[the study of a defect (r2SCAN, against HSE06's band edges)] hexagonal delafossite YCuO2, interstitial H (H_{i}): defect formation energy at mid-gap under the most favorable growth conditions = 1.71 eV
[DFT (r2SCAN)] Na3GaF6 (sodium hexafluorogallate) (space group R3, no. 146): ΔHf = -3.01 eV per atom